First-principles data

When Ru2GaV in P4/mmm, no. 123 is calculated with HSE, the B0 is 268 GPa.
When MgRuIrSn in F-43m is calculated with HSE, the calculated E_gap is 0.00 eV.
When Ag5Sc in P4/mmm, no. 123 is calculated with GGA-PBEsol, the volume is 17.5 Å^3/atom.
When WMoS3Se in P3m1 (at 2 GPa) is calculated with r2SCAN+rVV10, the calculated E_gap is 0.71 eV.
We ran GGA-PBEsol on TiNiCo4 in F-43m (remark: without LO-TO splitting) and found that its highest phonon wavenumber at q = 0 (without LO–TO splitting) is 420 cm⁻¹.
We ran PET-OMat-S (machine-learned potential) on ordered GaAs0.5P0.5 in P-4m2, no. 115 (3/3 SL) and found that its directionally averaged lattice thermal conductivity κL at 300 K is 24.30 W/m·K, its κL (⊥ c, 300 K) is 27.25 W/m·K, its c-axis phonon thermal conductivity κph at T = 300 K is 18.41 W/m·K and its isotopically pure lattice thermal conductivity κ_pure at 300 K, averaged over x, y and z is 24.85 W/m·K. In experiments on GaAs0.5P0.5 (alloy, F-43m), the thermal conductivity is 0.14 W/(cm K) (polycrystal, 273 K, Te-, Se- or Si-doped, n = 2-4e18 cm-3).
We ran r²SCAN on NiLaO2 in P4/mmm, no. 123 ((001) plane strained biaxially by -2.4%) and found that its net spin moment is 0.22 μ_B/atom.
When Ag3Cu in P63/mmc is calculated with r²SCAN, the 300 K lattice-scattering resistivity in the basal plane is 3.070 μΩ-cm, the ρph(300 K) along c is 2.535 μΩ-cm, the EPC constant λ is 0.204 and the 300 K electron mean free path is 30.92 nm.
We ran HSE on Zn3PbSe2Te2 in Pm, no. 6 and found that its frequency of the lowest Γ-point optical mode (negative values denote imaginary frequencies) is 32.56 cm⁻¹.
We ran MACE-MPA-0 (machine-learned potential) on MnMo2V in F-43m, no. 216 and found that its B0 is 241 GPa.
We ran HSE on ZnLi2Cl2Br2 in Cmmm, no. 65 and found that its calculated E_gap is 4.61 eV.
We ran r²SCAN on silver aluminum telluride (AgAlTe2) in I-42d, no. 122 ((110) plane strained biaxially by -0.8%) and found that its static dielectric constant ε0 is 9.5.
We ran r²SCAN on ScInN2 in R-3m and found that its formation enthalpy is -1.06 eV atom⁻¹.
We ran GGA-PBEsol on RhIrMnW in I-4m2, no. 119 (remark: not the ground state; without LO-TO splitting) and found that its highest phonon wavenumber at q = 0 (without LO–TO splitting) is 234 cm⁻¹.
We ran HSE on In2Mn in P4/mmm, no. 123 and found that its net spin moment is 1.30 μ_B/atom.
When In2RhPt in P4/mmm, no. 123 is calculated with optB86b-vdW, the density of states N(E) averaged over approximately EF ± 0.2 eV is 0.437 states/eV per atom.
When MgLaScIn in Imm2 is calculated with r²SCAN, the density of states N(E) averaged over approximately EF ± 0.4 eV is 0.714 states/eV per atom.
We ran LDA (VWN) on Mg2SrH6 in P-31m, no. 162 and found that its electron band mass is 0.49 m_0.
We ran r²SCAN on ordered Ga0.625Al0.375Sb in Amm2, no. 38 and found that its formation enthalpy is -0.24 eV atom⁻¹.
We ran GGA-PBEsol on ZnMoTi2 in Fm-3m, no. 225 and found that its volume is 15.1 Å^3/atom.
When rhombohedral BTO (under an applied pressure of 10 GPa) is calculated with SCAN, the calculated E_gap is 2.30 eV. When BaTiO3 (P4mm) is measured, the band gap is 3.3 eV (n-type).
When Ba3O2S in P-3m1, no. 164 is calculated with GGA-PBEsol, the elastic stiffness constant C13 is 45.13 GPa, the elastic stiffness constant C33 is 99.98 GPa, the elastic stiffness constant C44 is 37.87 GPa, the polycrystalline Poisson's ratio ν (Hill average) is 0.294, the longitudinal acoustic velocity (polycrystalline average) is 4.339 km/s and the transverse acoustic velocity vT in polycrystalline form is 2.344 km/s.
We ran r2SCAN+D3(BJ) on tetradymite-type Bi2Te2Se (shear strain of +3.6% between the [11-20] and [1-100] directions) and found that its frequency of the lowest Γ-point optical mode (negative values denote imaginary frequencies) is 35.44 cm⁻¹.
When Rb2CaCl2I2 in I4/mmm (at 3 GPa) is calculated with r²SCAN, the volume change is -12.07 %.